First-principles data

Q: What does r2SCAN give for Cs2HgSn3Se8 (P212121, no. 19)?
A: The cohesive energy per atom is 2.99 eV atom⁻¹.

Q: What does r²SCAN+rVV10 give for CeCu2Si2 (I4/mmm, no. 139)?
A: The cohesive energy per atom is 5.06 eV atom⁻¹.

Q: What does r2SCAN give for triclinic CuWO4?
A: The cohesive energy per atom is 5.67 eV atom⁻¹.

Q: What does AFQMC give for rock-salt CdO (on the r2SCAN structure)?
A: The cohesive energy per atom is 3.22 eV atom⁻¹.
Experimentally, it has a cohesive energy of 148 kcal/mol.

Q: What does r2SCAN give for cubic ZrC?
A: The cohesive energy per atom is 7.65 eV atom⁻¹.
In the lab, it shows a cohesive energy of 1530 kJ/mol (B1).

Task: estimate the r2SCAN result for CeRh3 (Pm-3m).
Answer: cohesive energy per atom 5.72 eV atom⁻¹

Q: What does r2SCAN give for wurtzite MgTe (P63mc, no. 186)?
A: The cohesive energy per atom is 3.05 eV atom⁻¹.
As measured, MgTe (phase not stated) has a cohesive energy of 571 kJ/mol (heats of formation).

Q: What does AFQMC give for MoSi2-type OsAl2 (on the r2SCAN structure)?
A: The cohesive energy per atom is 5.91 eV atom⁻¹.

Task: estimate the r²SCAN+rVV10 result for UB4 (P4/mbm).
Answer: cohesive energy per atom 6.80 eV atom⁻¹
Measurements on UB4 (P4/mbm) find a cohesive energy of 6.36 eV per atom (tetragonal, atomization energy from thermochemical data at 298 K).

Q: What does r²SCAN+rVV10 give for CoSb2O6 (P42/mnm, no. 136)?
A: The cohesive energy per atom is 4.66 eV atom⁻¹.

Q: What does r2SCAN give for scheelite-type ZrGeO4?
A: The cohesive energy per atom is 6.29 eV atom⁻¹.

Q: What does r2SCAN give for hausmannite (Mn3O4)?
A: The cohesive energy per atom is 5.09 eV atom⁻¹.
Experimentally, it has a cohesive energy of 3226.6 kJ/mol (enthalpy of atomisation at 298 K).

Q: What does r²SCAN+rVV10 give for tetragonal TlSe?
A: The cohesive energy per atom is 2.90 eV atom⁻¹.

Task: estimate the r2SCAN result for TlAgTe2 (I-4m2, no. 119).
Answer: cohesive energy per atom 2.42 eV atom⁻¹

Q: What does r2SCAN give for Eu3In2P4 (Pnnm)?
A: The cohesive energy per atom is 3.81 eV atom⁻¹.

Task: estimate the r2SCAN result for La3CuGeSe7 (P63, no. 173).
Answer: cohesive energy per atom 4.75 eV atom⁻¹